Computed values

formula & space group & case & method & remark & result \\
\hline
Cu & Fm-3m & cleavage through a sheet of Bi on Cu sites in the (111) plane, 6.03 Bi per nm² or 1 per 3 primitive cells of the plane, neutral cell, cut between atomic planes 2.06 Å apart & r²SCAN & the guests by themselves already part the crystal & rigid decohesion energy at an opening of 2.2 Å 0.913 J/m2; unrelaxed W$_{sep}$ at large separation 1.049 J/m2 \\
cubic rhodium silicide RhSi & No. 198 & (110) cleavage, B20 structure, cut between atomic planes 0.44 Å apart, with Si outermost on both sides & r²SCAN & - & rigid decohesion energy at an opening of 0.15 Å 0.144 J/m2; rigid decohesion energy at an opening of 0.3 Å 0.481 J/m2; rigid decohesion energy at an opening of 0.45 Å 0.909 J/m2; rigid decohesion energy at an opening of 0.5 Å 1.058 J/m2; rigid decohesion energy at an opening of 0.6 Å 1.357 J/m2; rigid decohesion energy at an opening of 0.8 Å 1.913 J/m2 \\
cubic aluminum antimonide AlSb & No. 216 & (100) cleavage, cut between atomic planes 1.54 Å apart, with Al outermost on one side and Sb on the other & r²SCAN & - & rigid decohesion energy at an opening of 1.4 Å 2.132 J/m2; rigid decohesion energy at an opening of 1.9 Å 2.616 J/m2; rigid decohesion energy at an opening of 2.6 Å 2.923 J/m2; rigid decohesion energy at an opening of 3.6 Å 3.065 J/m2 \\
cubic lithium fluoride LiF & No. 225 & (210) cleavage, cut between atomic planes 0.89 Å apart, with Li and F outermost on both sides & r²SCAN & - & rigid decohesion energy at an opening of 0.15 Å 0.064 J/m2; rigid decohesion energy at an opening of 0.3 Å 0.211 J/m2; rigid decohesion energy at an opening of 0.45 Å 0.390 J/m2; rigid decohesion energy at an opening of 0.51 Å 0.465 J/m2; rigid decohesion energy at an opening of 0.6 Å 0.576 J/m2; rigid decohesion energy at an opening of 0.8 Å 0.807 J/m2 \\
cubic Mo & No. 229 & brittle cleavage along a (100) sheet of Mg solutes occupying Mo lattice sites, 2.52 Mg per nm² or 1 per 4 primitive cells of the plane, neutral cell, cut between atomic planes 1.58 Å apart & r²SCAN & r2SCAN probably overstates the clean faces' magnetism & rigid decohesion energy at an opening of 2.2 Å 5.548 J/m2; unrelaxed W$_{sep}$ at large separation 6.607 J/m2 \\
cubic aluminum nitride AlN & No. 216 & (111) cleavage, cut between atomic planes 1.89 Å apart, with Al outermost on one side and N on the other & r²SCAN & - & rigid decohesion energy at an opening of 0.15 Å 0.274 J/m2; rigid decohesion energy at an opening of 0.3 Å 0.897 J/m2; rigid decohesion energy at an opening of 0.45 Å 1.679 J/m2; rigid decohesion energy at an opening of 0.6 Å 2.512 J/m2; rigid decohesion energy at an opening of 0.8 Å 3.608 J/m2; rigid decohesion energy at an opening of 1.05 Å 4.859 J/m2 \\
cubic zinc telluride ZnTe & No. 216 & (111) cleavage, cut between atomic planes 2.65 Å apart, with Zn outermost on one side and Te on the other & r²SCAN & - & rigid decohesion energy at an opening of 0.15 Å 0.046 J/m2; rigid decohesion energy at an opening of 0.3 Å 0.153 J/m2; rigid decohesion energy at an opening of 0.45 Å 0.291 J/m2; rigid decohesion energy at an opening of 0.6 Å 0.441 J/m2; rigid decohesion energy at an opening of 0.68 Å 0.523 J/m2; rigid decohesion energy at an opening of 0.8 Å 0.644 J/m2 \\
hexagonal tungsten sulfide WS$_2$ & No. 194 & (0001) cleavage, 2H polytype, cut between atomic planes 3.12 Å apart, with S outermost on both sides & r2SCAN+rVV10 & - & rigid decohesion energy at an opening of 1.4 Å 0.206 J/m2; rigid decohesion energy at an opening of 1.9 Å 0.259 J/m2; rigid decohesion energy at an opening of 2.6 Å 0.305 J/m2; rigid decohesion energy at an opening of 3.6 Å 0.342 J/m2; unrelaxed W$_{sep}$ at large separation 0.397 J/m2 \\
cubic titanium nitride TiN & No. 225 & brittle cleavage along a (100) sheet of Cu solutes occupying Ti lattice sites, 2.79 Cu per nm² or 1 per 4 primitive cells of the plane, neutral cell, cut between atomic planes 2.12 Å apart, with Ti and N outermost on both sides & r²SCAN & - & rigid decohesion energy at an opening of 2.2 Å 3.168 J/m2; unrelaxed W$_{sep}$ at large separation 3.415 J/m2 \\
Mg & P63/mmc & cleavage on the (10-10) plane, cut between atomic planes 1.83 Å apart & r²SCAN & - & rigid decohesion energy at an opening of 1.05 Å 0.681 J/m2; rigid decohesion energy at an opening of 1.4 Å 0.904 J/m2; rigid decohesion energy at an opening of 1.9 Å 1.122 J/m2; rigid decohesion energy at an opening of 2.6 Å 1.289 J/m2; rigid decohesion energy at an opening of 3.6 Å 1.393 J/m2; unrelaxed W$_{sep}$ at large separation 1.441 J/m2 \\
TiB2 & P6/mmm & cleavage on the (10-10) plane, AlB2-type structure, cut between atomic planes 0.87 Å apart, with B outermost on one side and Ti on the other & r²SCAN & r2SCAN probably overstates the clean faces' magnetism & rigid decohesion energy at an opening of 1.05 Å 5.686 J/m2; rigid decohesion energy at an opening of 1.4 Å 7.057 J/m2; rigid decohesion energy at an opening of 1.9 Å 8.275 J/m2; rigid decohesion energy at an opening of 2.6 Å 9.323 J/m2; rigid decohesion energy at an opening of 3.6 Å 10.051 J/m2; unrelaxed W$_{sep}$ at large separation 10.376 J/m2 \\
MoC & P-6m2 & cleavage on the (11-20) plane, WC-type structure, cut between atomic planes 1.46 Å apart, with Mo and C outermost on both sides & r²SCAN & - & rigid decohesion energy at an opening of 1.05 Å 5.073 J/m2; rigid decohesion energy at an opening of 1.4 Å 6.294 J/m2; rigid decohesion energy at an opening of 1.9 Å 7.211 J/m2; rigid decohesion energy at an opening of 2.6 Å 7.758 J/m2; rigid decohesion energy at an opening of 3.6 Å 8.031 J/m2; unrelaxed W$_{sep}$ at large separation 8.128 J/m2 \\
hexagonal hafnium boride HfB$_2$ & No. 191 & (10$\bar{1}$0) cleavage, AlB2-type structure, cut between atomic planes 0.91 Å apart, with Hf outermost on one side and B on the other & r²SCAN & r2SCAN probably overstates the clean faces' magnetism & rigid decohesion energy at an opening of 0.15 Å 0.264 J/m2; rigid decohesion energy at an opening of 0.3 Å 0.894 J/m2; rigid decohesion energy at an opening of 0.45 Å 1.708 J/m2; rigid decohesion energy at an opening of 0.56 Å 2.350 J/m2; rigid decohesion energy at an opening of 0.6 Å 2.585 J/m2; rigid decohesion energy at an opening of 0.8 Å 3.722 J/m2 \\
cubic Rh & No. 225 & brittle cleavage along a (111) sheet of Sn solutes occupying Rh lattice sites, 4.0 Sn per nm² or 1 per 4 primitive cells of the plane, neutral cell, cut between atomic planes 2.19 Å apart & r²SCAN & - & unrelaxed W$_{sep}$ at large separation 3.950 J/m2 \\
tetragonal intermetallic CuAu & No. 123 & (111) cleavage, L10 structure, cut between atomic planes 2.23 Å apart, with Cu and Au outermost on both sides & r²SCAN & - & rigid decohesion energy at an opening of 1.4 Å 1.679 J/m2; rigid decohesion energy at an opening of 1.9 Å 1.962 J/m2; rigid decohesion energy at an opening of 2.6 Å 2.158 J/m2; rigid decohesion energy at an opening of 3.6 Å 2.249 J/m2; unrelaxed W$_{sep}$ at large separation 2.273 J/m2 \\
PdSi & Pnma & cleavage on the (100) plane, MnP-type structure, axes b < a < c, cut between atomic planes 0.83 Å apart, with Si outermost on both sides & r²SCAN & - & rigid decohesion energy at an opening of 1.4 Å 2.734 J/m2; rigid decohesion energy at an opening of 1.9 Å 3.175 J/m2; rigid decohesion energy at an opening of 2.6 Å 3.461 J/m2; rigid decohesion energy at an opening of 3.6 Å 3.547 J/m2; unrelaxed W$_{sep}$ at large separation 3.584 J/m2 \\
orthorhombic zirconium silicide ZrSi$_2$ & No. 63 & (100) cleavage, C49 structure, axes c < a < b, a cut that shares one atomic plane's atoms between the two sides, with 1 Zr and 1 Si per cell outermost on one side and 1 Zr and 3 Si per cell on the other & r²SCAN & r2SCAN probably overstates the clean faces' magnetism; this cut was chosen for its relaxed work, and a flat one may break fewer bonds & rigid decohesion energy at an opening of 1.4 Å 2.798 J/m2; rigid decohesion energy at an opening of 1.9 Å 3.432 J/m2; rigid decohesion energy at an opening of 2.6 Å 3.877 J/m2; rigid decohesion energy at an opening of 3.6 Å 4.118 J/m2; unrelaxed W$_{sep}$ at large separation 4.278 J/m2 \\
trigonal intermetallic Pd$_2$Al$_3$ & No. 164 & (10$\bar{1}$0) cleavage, D513 structure, cut between atomic planes 1.22 Å apart, with Al outermost on one side and Pd and Al on the other & r²SCAN & - & rigid decohesion energy at an opening of 1.4 Å 2.260 J/m2; rigid decohesion energy at an opening of 1.9 Å 2.767 J/m2; rigid decohesion energy at an opening of 2.6 Å 3.112 J/m2; rigid decohesion energy at an opening of 3.6 Å 3.322 J/m2; unrelaxed W$_{sep}$ at large separation 3.402 J/m2 \\